Computed values

| crystal | system | method | result |
|---|---|---|---|
| β-Si3N4(0001) with respective NH2 and NH surface densities of 6.0 and 6.0 nm⁻² | reaction N-SiI3* + NH3 → N-SiI2(NH2)* + HI (co-reactant's ligand exchange; following N-H* + SiI4 → N-SiI3* + HI; the grafted Si is bonded to one NH of the surface), cell area 1.50 nm² | r²SCAN+rVV10 | μ_after − μ_before for the surface in this step (per cell, outward component, without any gaseous product) -0.02 e Å |
| H-terminated Si(111) (one H per surface Si atom) | etch step (*Si)3Si• + IF5(g) → (*Si)3SiF + IF4(g) (the dangling bond taking F from IF5), cell area 1.15 nm² | r²SCAN+rVV10 | outward dipole moment of the cell at the TS relative to the unreacted surface 0.11 e Å; Hirshfeld partial charge on the reacting silicon in the transition state 0.06 e; Hirshfeld partial charge on the reacting iodine in the transition state 0.91 e; Hirshfeld partial charge on the reacting fluorine in the transition state -0.15 e; outward dipole difference per cell, μ_final − μ_initial, between the surfaces after and before the step, with any gaseous product desorbed -0.12 e Å |
| α-quartz SiO2(0001) surface with 9.7 geminal OH groups per nm² | etch step (*O)SiF3 + FNO(g) → *ONO + SiF4(g) (FNO breaking the last Si-O back bond; once the site has reacted with 1 HF), cell area 1.44 nm² | r²SCAN+rVV10 | outward dipole difference per cell, μ_final − μ_initial, between the surfaces after and before the step, with any gaseous product desorbed -0.02 e Å |
| otherwise clean GaP(001)-2×4, mixed-dimer model | reaction PH3(g) + Cl* → PH2* + HCl(g) (exchange with a surface group; the molecule's H atom bonds to the surface group's Cl atom, and the rest of the molecule stays on the surface) at a surface Ga atom, an adjacent phosphorus terminated by hydrogen, lateral cell area 2.36 nm² | r²SCAN+rVV10 | outward dipole moment of the cell at the transition state relative to the unreacted surface 0.43 e Å; μ_after − μ_before for the surface in this step (per cell, outward component, without any gaseous product) 0.44 e Å |